First-principles data

* (100)-oriented In2GaP3 surface (#44), film thickness 4.0 Å: DFT (PBE) (remark: doubtful: it includes the strain energy of another functional's geometry) surface formation energy 0.49 J/m2
* (001)-oriented bismuth antimonide surface (#10), film thickness 19.2 Å: DFT (PBEsol) surface formation energy 0.31 J/m2
* epsilon-Ag3Sn (Pmmn), (100) surface, 9.8 Å film: DFT (PBE) surface formation energy 0.56 J/m2
* (010)-oriented fergusonite yttrium niobate surface, film thickness 10.9 Å: DFT (PBE) (remark: doubtful: it includes the strain energy of another functional's geometry) surface formation energy 1.07 J/m2
* (110)-oriented lanthanum trihydride surface (#225), film thickness 5.8 Å: PET-OMat-S (machine-learned potential) surface formation energy 0.86 J/m2
* (100)-oriented C11b Cr2Al surface, film thickness 4.4 Å: DFT-LDA (remark: doubtful: it includes the strain energy of another functional's geometry) surface formation energy 3.56 J/m2
* (11-20)-oriented Zn3S2Se surface (#160), film thickness 7.7 Å: DFT-LDA (remark: doubtful: it includes the strain energy of another functional's geometry) surface formation energy 0.63 J/m2
* (100)-oriented Hf2VC3 surface (#12), film thickness 6.8 Å: DFT (PBE) surface formation energy 1.51 J/m2
* (0001)-oriented β-silicon nitride surface, film thickness 7.2 Å: r2SCAN meta-GGA (remark: doubtful: it includes the strain energy of another functional's geometry) surface formation energy 3.06 J/m2 [expt.: Si3N4 (phase not stated): mean surface energy = 1.8 J/m² (powder, clean, not oxidised)]
* (010)-oriented ordered Cs0.2K0.8 surface (#12), film thickness 14.7 Å: optB86b-vdW (remark: doubtful: it includes the strain energy of another functional's geometry) surface formation energy 0.13 J/m2
* (110)-oriented ordered Ta0.5Nb0.5Ru surface (#123), film thickness 6.5 Å: PET-OMat-S (machine-learned potential) surface formation energy 2.36 J/m2
* (001)-oriented rock-salt hafnium mononitride surface, film thickness 13.6 Å: DFT (PBEsol) (remark: doubtful: it includes the strain energy of another functional's geometry) surface formation energy 1.76 J/m2
* (100)-oriented Li2Mg surface (#63), film thickness 7.3 Å: DFT (PBE) surface formation energy 0.60 J/m2
* NaCdSb (Pnma), (010) surface, 4.7 Å film: DFT (PBEsol) surface formation energy 0.45 J/m2
* (101)-oriented dinickel boride surface (#140), film thickness 8.0 Å: DFT (PBE) (remark: doubtful: it includes the strain energy of another functional's geometry) surface formation energy 2.21 J/m2
* (11-20)-oriented 2H-gallium antimonide surface, film thickness 4.3 Å: revPBE+D3(BJ) (remark: doubtful: it includes the strain energy of another functional's geometry) surface formation energy 0.65 J/m2